DFT results

Crystal; Space group; Method; Net magnetic moment [μB/atom]
TlCu3Br8; Pm; r2SCAN+U+rVV10; 0.1
AgPbPuCl₆; P4₂nm, tetragonal; r2SCAN+rVV10; 0.6
SrLa3Ga2; Pmc21; DFT (r2SCAN); 0.2
CoPd₆Cu; C2/m, monoclinic; DFT (r2SCAN); 0.5
MnInCr₄Se₈; F4̄3m, cubic; DFT (r2SCAN); 1.3
Ra₂LuRuO₆; Fm3̄m, cubic; DFT (r2SCAN); 0.0
HgMnSbI6; P312; r2SCAN+U+rVV10; 0.5
CeIrH₆; R3̄m, rhombohedral; DFT (r2SCAN); 0.1
Tl₂Zn₃RhF₁₂; C2/m, monoclinic; DFT (r2SCAN); 0.1
Ba₆MgAu₂; Immm, orthorhombic; DFT (r2SCAN); 0.0
PuOsH₅; Cmcm, orthorhombic; DFT (r2SCAN); 0.0
Cs3US4; Cmmm; r2SCAN+rVV10; 0.0
MnInIBr₄; C2/m, monoclinic; r2SCAN+U+rVV10; 0.0
Co5RhPt6; Immm; DFT (r2SCAN); 1.1
τ-MnAl; P4/mmm; DFT (r2SCAN); 0.0
Nb5Cr4Fe; P4/mmm; DFT (r2SCAN); 0.2